Computed values

Formula	Symmetry	Theory	Result
rhombohedral Ba₂Mg₁₂Ag₅	R3̄m	r2SCAN meta-GGA	average Bader volume of Ba 31.7 Å^3; average Bader volume of Mg 14.0 Å^3; average Bader volume of Ag 44.1 Å^3
triclinic C₁₄H₁₄IN₃	P1̄	r2SCAN+rVV10	electron density-of-states effective mass 4.6 m_e; effective conduction band density of states (300 K) 2.4e+20 cm⁻³; E_CB2 − E_CB1 0.14 eV; hole effective mass m_p* 11 m_e; density-of-states mass m_d* for holes 15 m_e; valence-band effective DOS at 300 K 1.4e+21 cm⁻³
tetragonal LiSr₂CoN₂	P4₂/mnm	HSE06 hybrid DFT	calculated E_g 1.4 eV
tetragonal Ba₂Ag₃AuGa₄	P4̄m2	r2SCAN meta-GGA	(ρλ)_max (worst transport axis) 40.0 ×10⁻¹⁶ Ω m²
orthorhombic BaAg₅Ga₇	Imm2	r2SCAN meta-GGA	hyperbolic bandwidth 0.00 eV; absorptive part ε_2 of the interband dielectric function averaged from 800 to 2500 nm 63
trigonal NaBiSnCl₆	P3̄1c	r2SCAN+rVV10	closest Bi–Cl contact distance 2.72 angstrom; closest Na–Cl contact distance 2.75 angstrom; closest Sn–Cl contact distance 2.83 angstrom
ScPd2Zn10	Fmmm	r2SCAN meta-GGA	unscreened plasma energy of the conduction electrons 5.41 eV; smallest eigenvalue of the unscreened plasma frequency tensor 5.29 eV; lowest volume plasmon energy E_p 12.05 eV; plasmonic figure of merit −ε′/ε″ at 633 nm 0.61; solar absorptance at zero transmittance 29 %; visible light transmittance of a 10 nm film 28 %
tetragonal La₂MgRh₄Ga₃	P4̄m2	r2SCAN meta-GGA	mean Bader charge on lanthanum atoms 1.59 e; mean Bader charge on magnesium atoms 1.50 e; mean Bader charge on rhodium atoms -1.24 e; mean Bader charge on gallium atoms 0.10 e